Simulation summary

Ti2Ba2O5 in Imma, no. 74 | r2SCAN+U | Ba 5d PDOS at E_F (states/eV/Ba atom) 0.038 | Ti 3d PDOS at E_F (states/eV/Ti atom) 0.23 | O 2p PDOS at E_F (states/eV/O atom) 0.023